{"formula": "CuIn2LiTe4", "sg": "I-4", "xc": "the study of doping limits (r2SCAN+rVV10, against HSE06's band edges)", "depth of the n-type pinning level below the bottom of the conduction band [eV]": 0.53, "p-type doping limit relative to the valence band maximum [eV]": 0.08, "lower of the two doping limits, each measured into the gap from its band edge [eV]": 0.08}
{"formula": "NaS2Tm", "sg": "R-3m", "xc": "the study of doping limits (r2SCAN+rVV10, against HSE06's band edges)", "depth of the n-type pinning level below the bottom of the conduction band [eV]": -0.52, "p-type doping limit relative to the valence band maximum [eV]": 0.40, "max(n-type doping limit below CBM, p-type doping limit above VBM) [eV]": 0.40}
{"formula": "Nd2O4Pt", "sg": "Cmce", "xc": "the study of doping limits (r2SCAN, against HSE06's band edges)", "depth of the n-type pinning level below the bottom of the conduction band [eV]": 0.71, "p-type doping limit relative to the valence band maximum [eV]": 0.17}
{"formula": "In2Mg3S6", "sg": "R3", "xc": "the study of doping limits (r2SCAN, against HSE06's band edges)", "depth of the n-type pinning level below the bottom of the conduction band [eV]": 0.28}
{"formula": "CN2O2Tm2", "sg": "P-3m1", "xc": "the study of doping limits (r2SCAN, against HSE06's band edges)", "depth of the n-type pinning level below the bottom of the conduction band [eV]": 1.49, "p-type doping limit relative to the valence band maximum [eV]": 1.91}
{"formula": "Na2BaSnS4", "sg": "I-42m", "xc": "the study of doping limits (r2SCAN, against HSE06's band edges)", "depth of the n-type pinning level below the bottom of the conduction band [eV]": 0.90}
{"formula": "half-Heusler NiSnZr", "sg": "F-43m", "xc": "the study of doping limits (r2SCAN, against HSE06's band edges)", "depth of the n-type pinning level below the bottom of the conduction band [eV]": -1.05, "p-type doping limit relative to the valence band maximum [eV]": -0.43}
{"formula": "Ag2GeHgS4", "sg": "Pc", "xc": "the study of doping limits (r2SCAN+rVV10, against HSE06's band edges)", "depth of the n-type pinning level below the bottom of the conduction band [eV]": 0.33, "p-type doping limit relative to the valence band maximum [eV]": 0.44}